## paraelectric SbSI, Hg_{Sb} center, 1 of 8 replaced
HSE06+D3(BJ) results
remark: doubtful: the run may have ended in a false, metastable or unconverged electronic or spin state
calculated largest energy gap near the Fermi level: 1.739 eV
calculated E_LUMO − E_HOMO: 0.000 eV
experimental value: undoped SbSI (paraelectric, Pnma): optical gap 1.95 eV (300 K, optical absorption edge)